Simulation summary

According to r2SCAN molecular dynamics, the recoil ejection of HfBr from the surface of monoclinic HfO2(-111), starting from the bare surface, with 2 Br put in place of O at 0.8 per nm² (whole HfBr group kicked away from the surface along its normal, ligands shared with neighbours included, 6 Hf-O and 1 Br-Hf surface bonds, Hf 2.67 Å below the topmost atom, 1.31 nm² slab cell at 0 K) (remark: not checked against measurements; it probably comes clear as an ion, and the cost of making it neutral is counted) has an estimated residual outward kinetic energy of HfBrO2 after escape, for a recoil energy of 20.61 eV of 0.87 eV.